First-principles data

| crystal | space group | theory | shear elastic modulus [GPa] | Young's modulus E [GPa] |
|---|---|---|---|---|
| orthorhombic FeB₂ | Pnma | DFT (r2SCAN) | 255.2 | 608 |
| orthorhombic CuRu₂O₆ | Immm | r2SCAN+U | 104 | 265 |
| rhombohedral TiMoC₂ | R-3m | DFT (r2SCAN) | 211 | 516 |
| rhombohedral CoNi₄AsTe₂ | R-3m | DFT (r2SCAN) | 38 | 102 |
| monoclinic VO | C2/m | r2SCAN+U | 109 | 273 |
| monoclinic V₂RuSi₆ | C2 | DFT (r2SCAN) | 158 | 375 |
| tetragonal Ti₂V₅Al | P4/mmm | DFT (r2SCAN) | 73 | 185 |
| trigonal TiFe₂Ni₄Zn₂Al₃ | P-3m1 | DFT (r2SCAN) | 66 | 172 |
| orthorhombic Ba₄Mn₃O₁₀ | Cmce | DFT (r2SCAN) | 57 | 146 |
| orthorhombic CoNi₂B | Pnma | DFT (PBEsol) | 93 | 250 |
| monoclinic Ta₆C₅ | C2/m | DFT (r2SCAN) | 183 | 452 |
| orthorhombic NaLi₅S₃ | Imm2 | r2SCAN+rVV10 | 26 | 65 |
| cubic Ta₂₄Os₅Au₃ | Im-3 | DFT (r2SCAN) | 120 | 309 |
| monoclinic TiGeO₄ | P2/c | DFT (r2SCAN) | 119 | 308 |
| hexagonal CaMg₂Be₆Al₃N₉ | P6₃ | DFT (r2SCAN) | 145 | 345 |
| orthorhombic YFe₂CAs | Cmcm | DFT (r2SCAN) | 79 | 195 |